HSE06 hybrid DFT run on β-Si3N4, Hf–Hf defect pair (Hf_{Si}–Hf_{Si}), lowest-energy structure taken separately for each charge (remark: the supercell may bias an open shell's anisotropy; it may have changed its form; not checked against measurements) finished: Fermi level above EV at which the stable charge state changes between -1 and -2, for a hydrostatic volume change of +1.5% = 4.812 eV, defect level E(-1/-2) − Ev, (001) biaxial strain of +2% = 4.715 eV
HSE06 hybrid DFT run on CuAu-I ordered InGaAs2 (P-4m2), Zn on Ga's site next to a vacancy of As, an ordered alloy, in its lowest form at each charge (remark: not checked against measurements) finished: Fermi level above EV at which the stable charge state changes between +2 and 0, for a hydrostatic volume change of +1.5% = 0.169 eV, defect level E(+2/0) − Ev, (001) biaxial strain of +2% = 0.281 eV, (+2/0) charge transition level above the VBM at +1% strain under uniaxial stress along [100] of the tetragonal cell, most favorable defect orientation = 0.073 eV